We ran DFT-PBEsol on the (110) surface of Nb2MoZn in P4/mmm (4.6 Å film) and found that its specific surface energy is 2.33 J m-2. We ran DFT-r2SCAN on ZrRh$_5$Si in No. 123 and found that its unit-cell parameter a is 3.969 Å and its c lattice constant is 6.627 Å. When the (100) CaNiSb$_2$ surface in No. 129 (4.3 Å film) is calculated with DFT-HSE06 (remark: doubtful: it includes the strain energy of another functional's geometry), the specific surface energy is 0.55 J m-2. We ran MS0 on the (100) BaVN$_3$ surface in No. 63 (4.2 Å film) and found that its electron affinity (EA) is 2.55 eV.